First-principles data

Calculations on the recoil ejection of CuBr from the surface of initially bare Cu(111), then modified (added Br: 4.6 per nm²) (kick along the outward normal to the group CuBr as a whole with ligands that it shared with its neighbours, which has 9 Cu-Cu and 2 Br-Cu bonds to the surface and whose Cu lies 2.02 Å below the highest atom, 0.66 nm² cell at 0 K) with RPBE on r2SCAN geometries (remark: the same calculation in r2SCAN missed its lab check on differences between elements' cohesive energies) yield an energy required to fully detach neutral CuBr without re-optimisation of either fragment of 3.18 eV.
With HSE06 ΔSCF on r2SCAN+rVV10 geometries, we obtain for a C atom (in C5H14NOSn; bonded to H, 2 C and Sn) of the adsorbed product of the step O-Sn(iPr)(NMe2)2* + H2O → O-Sn(iPr)(NMe2)(OH)* + HNMe2 (earlier: Sn(iPr)(NMe2)3 binds at O-H and loses NMe2 as HNMe2) on hydroxylated w-ZnO(0001) with a bridging OH coverage of 5.6 nm⁻² (adsorbate coverage of 0.92 per nm²) (remark: not checked against measurements; the slab has an unscreened polarization field; the product may have lower forms) a core-level C 1s binding-energy shift (relative to C bonded to H, 2 C and Sn in gaseous Sn(iPr)(NMe2)3) of -2.26 eV.
Calculations on Ni2Al3 intermetallic in P-3m1 (D5_13, shear on the (10-11) plane in the [-12-10] direction, remaining stresses relaxed to zero) with RPBE (remark: not checked against measurements; the indices depend on the axes' setting, which may be turned 180° about c from the usual one) yield a critical engineering shear strain at the stress peak of 26.2 %.
With LAK + Landauer transport, we obtain for Cu substituting for Al at the Σ5 (210)[001] symmetric tilt grain boundary in CsCl-type NiAl (1.36 solute atoms per nm²) (remark: the same calculation in r2SCAN missed its lab check on pure metals' clean boundaries; may not be converged) a ΔγGB (specific resistance change from the clean GB) of 0.045 fΩ m², a RA product of 0.896 fΩ m², an electron reflection coefficient R (mean) of 47.6 % and an area-normalized Landauer conductance of 0.5315 ×10¹⁵ S/m².
Calculations on the reaction Cu(TMEDA)* + Cl* → Cu vacancy + CuCl(TMEDA)(g) (TMEDA = tetramethylethylenediamine) at a top Cu atom (originally bonded to 3 Cl) on CuCl surface with (110) orientation (in-plane supercell area: 1.60 nm2) with r2SCAN+rVV10 (remark: not checked against measurements; the whole slab distorted, so it may not be the real surface) yield an energy change on desorption of the etch product of 2.21 eV.
With r2SCAN on HSE06 geometries, we obtain for the complex formed by a substitutional hafnium impurity at the silicon site and a substitutional zirconium impurity at the silicon site in α-quartz SiO2 (charge -1, spin 1/2, about C1 symmetry, nucleus: O with 1 Si at 1.58 Å and 1 Hf at 1.95 Å, 3.7 Å from the atom with the most spin) (remark: a lower, rearranged state exists) an e²qQ/h for ¹⁷O of -2.79 MHz and a net unpaired spin inside the atomic Voronoi polyhedron of 0.061 electrons.
With LAK on r2SCAN geometries, we obtain for a Ga atom (bonded to 4 O at 1.81 to 1.92 Å) in amorphous Ga-Zn oxide (Ga:Zn = 5:1) (defect-free, quenched sample 8) (remark: such values missed their lab check; a learned potential made the glass) a ⁷¹Ga NMR quadrupolar coupling parameter C_Q of 15.4 MHz.
Calculations on the complex formed by a substitutional phosphorus impurity at the silicon site and hydrogen at an interstitial site in Si2N2O in Cmc21 (most favourable atomic arrangement for each defect charge) with DD-r2SCAN (remark: not checked against measurements) yield a defect relaxation volume for q = 0 of -2.5 Å3, a rate of change of formation energy with (001) in-plane biaxial tensile strain at charge 0 of 17 meV/% and a slope of defect formation energy vs. axial tensile strain, uniaxial stress in the [100] direction, q = 0 of -30 meV/%.
With r2SCAN+rVV10, we obtain for Pd_2/InP(110) (clean surface) (lowest-energy structure found, surface reactions included) (remark: an atom lies within the surface; it reacts with the surface, and a lower structure may well be missing) a min. d(Pd–Pd), intracluster of 3.23 Å, a closest contact with a surface P atom of 2.40 Å, a net atomic charge summed over the cluster, Bader method of -0.59 e, a total Hirshfeld spin moment of the cluster of 0.0 μ_B and an adhesion energy of the cluster to the support, without cluster relaxation energy (positive = attractive) of 7.36 eV.
Calculations on the decomposition of CH3CH(CH3)N* into CH3C(CH3)N* and H* over Ni/Si-terminated NiSi(010) (lattice constants ordered b < a < c) with r2SCAN+rVV10//rev-vdW-DF2 (remark: not checked against measurements) yield an energy of reaction with all species adsorbed separately of 0.14 eV.
Calculations on the complex formed by a substitutional sulfur impurity at the oxygen site and a substitutional sulfur impurity at the oxygen site in monoclinic HfO2 in P21/c (most favourable atomic arrangement for each defect charge) with DD-r2SCAN (remark: not checked against measurements) yield a relaxation volume at charge +2, Fermi level at the top of the valence band of 6.1 Å3, an Ω_rel for q = +2 with EF at the conduction-band minimum of 8.6 Å3, a sensitivity of the defect formation energy to biaxial tensile strain in the (001) plane, charge state +2, electron chemical potential at the VBM of -409 meV/% and a rate of change of formation energy with axial tensile strain, stress applied along [100] only, charge +2, electron chemical potential at the valence band maximum of 12 meV/%.
With optB88-vdW on rev-vdW-DF2 geometries, we obtain for an ordered monolayer of the silanetriol C8H20O3Si (O-H* + R-Si(OH)3 → O-Si(OH)2R* + H2O, R = octyl) on Si(111), with one OH on each top Si atom (remark: not checked against measurements; the silanes aren't cross-linked; a small difference, which magnifies errors) a ΔE_rxn per additional molecule for a coverage change from 3.13 to 3.91 nm⁻² (exothermic if negative) of -1.0 eV.